Computed values

| compound | space group | system | functional | remark | result |
|---|---|---|---|---|---|
| TaW2MoS8 | P3m1 | - | GFN1-xTB (tight binding) | doubtful: it relaxed to a cell whose proportions differ from the given one's by over 8%; without LO-TO splitting | highest phonon wavenumber at q = 0 (without LO–TO splitting) 445 cm^-1 |
| AlGa7PAs7 | Cm | - | PBE | - | average electron effective mass 0.04 m_e |
| WMo3SeTe7 | - | sheet | rev-vdW-DF2 | - | E_form -0.14 eV/atom |
| MnZnSn2O6 | R3 | - | rigid-ion Morse (force field) | - | VRH shear modulus G 61.49 GPa; VRH Young's modulus 160.8 GPa; elastic modulus C11 275.4 GPa; elastic modulus C12 110.8 GPa; elastic modulus C13 75.38 GPa; elastic modulus C33 201.6 GPa |
| In3Al3N5P | P3m1 | -0.75% biaxial strain in the (0001) plane | r²SCAN | - | strain component in the direction normal to (0001) 0.461 % |
| CaMgSn2 | P4/mmm | on the lattice of CaZnSn2 | PBE | - | ⟨dNN⟩ 3.255 Å; ⟨d⟩ from the Mg site to its 12 NNs 3.263 Å |
| MnFeNi | P3m1 | - | PBEsol | - | cell parameter a 2.427 Å; c-axis length 5.983 Å; crystal density 9.220 g/cm³; ⟨dNN⟩ 2.369 Å |
| Y3Mn2Sn2 | Pbcm | - | PBE | - | volume 23.7 Å³ per atom |